First-principles data

| compound | space group | system | theory | remark | result |
|---|---|---|---|---|---|
| orthorhombic W3MoS8 | Pmm2 | V_W⁰ (site 3 of 3), supercell of 24 atoms | HSE06 | doubtful: the moment doesn't fit the electron count, so bands are partly filled on this k-mesh | theoretical gap between the highest occupied and lowest unoccupied levels 0.000 eV; total magnetic moment per cell 1.499 μ_B; maximum atom-resolved spin moment 0.186 μ_B |
| orthorhombic InGaPSb | Pmm2 | - | SCAN | - | theoretical gap between the highest occupied and lowest unoccupied levels 0.051 eV |